LaPt4B (space group P6/mmm)
functional: DFT-r2SCAN
B$_0$: 191 GPa

brownmillerite (Ca$_2$FeAlO$_5$)
functional: DFT-r2SCAN
B$_0$: 142 GPa

Li$_3$BN$_2$ (space group No. 141)
functional: DFT-r2SCAN
B$_0$: 74 GPa

β-Ti$_3$Au (space group No. 223)
functional: DFT-r2SCAN
B$_0$: 145 GPa

Ag$_2$CuSbS$_4$ (space group No. 82)
functional: DFT-r2SCAN
B$_0$: 61 GPa

Cd2Ge2As3P (space group C2)
functional: DFT-r2SCAN
B$_0$: 64 GPa

Sr5Cu2O8 (space group I4/mmm)
functional: DFT-r2SCAN
B$_0$: 107 GPa

Ba$_5$OS$_4$ (space group No. 166)
functional: DFT-r2SCAN
B$_0$: 48 GPa

Mo
functional: DFT-r2SCAN
B$_0$: 274 GPa
observed: bulk modulus 261.2 GPa

ordered Ta$_{0.5}$Nb$_{1.5}$Ni (space group No. 42)
functional: DFT-r2SCAN
B$_0$: 210 GPa

CaCr$_4$C$_4$ (space group No. 87)
functional: DFT-r2SCAN
B$_0$: 188 GPa

Sr$_3$Cu$_2$Fe$_2$O$_5$S$_2$ (space group No. 139)
functional: DFT-r2SCAN
B$_0$: 105 GPa